compound, space group, functional, result
ThPt2Ge2, "P4/nmm, no. 129", r2SCAN meta-GGA, interband ε_2 at 3 eV 12; interband ε_2 at 5 eV 9.9
ZrV2F8, C2/m, r2SCAN+U, electric field gradient V_zz at Zr 9.37 ×10²¹ V/m²; η of the EFG at Zr 0.07; magnitude of the Zr quadrupole coupling constant 39.9 MHz; max. NQR freq. (Zr) 11.9 MHz; electric field gradient V_zz at V 2.07 ×10²¹ V/m²; η of the EFG at V 0.28
Zr5Zn3, "P4/mmm, no. 123", r2SCAN meta-GGA, interband ε_2 at 3 eV 16; interband ε_2 at 5 eV 7.4
Ba4Ir3O10, "Cmce, no. 64", r2SCAN meta-GGA, interband ε_2 at 0.5 eV 6.6; interband ε_2 at 0.75 eV 5.7; interband ε_2 at 1 eV 12; interband ε_2 at 1.25 eV 11; interband ε_2 at 1.5 eV 4.3; interband ε_2 at 2 eV 0.36
HoMnB4, Pbam, r2SCAN meta-GGA, density of electronic states at ε_F 0.29 per eV per atom
Rh3Ir, "P4/mmm, no. 123", r2SCAN meta-GGA, density of electronic states at ε_F 1.14 per eV per atom
Au3Zn2Sn2, "C2/m, no. 12", r2SCAN meta-GGA, density of electronic states at ε_F 0.32 per eV per atom
C7H10O6, "P2_1, no. 4", r2SCAN+rVV10, b-axis electron effective mass 1.9 m0; effective electron mass in the a direction 7.4 m0
BiMnVO5, "P-1, no. 2", r2SCAN+U, shear modulus μ 33.5 GPa; Young modulus 84.7 GPa; Poisson ratio 0.26; crystallographic density D_x 5.97 g cm⁻³; bulk modulus 55.6 GPa; elastic anisotropy (universal index) 0.86
RaPb(BO3)2, "R-3, no. 148", r2SCAN shifted to the HSE06 gap, long-wavelength limit of the optical refractive index n_∞ 1.84; electronic contribution to the dielectric constant 3.40; refractive index at 589 nm 1.89; long-wavelength refractive-index anisotropy 0.109; birefringence at 589 nm 0.129; Abbe's number 23
BaRuF6, "R-3m, no. 166", r2SCAN meta-GGA, average Bader volume per Ba atom 23.0 Å3; average Bader volume per Ru atom 10.4 Å3; average Bader volume per F atom 13.9 Å3
Co2TiSi, "Fm-3m, no. 225", r2SCAN meta-GGA, shortest Co–Si bond length 2.47 Å; shortest Co–Ti bond length 2.47 Å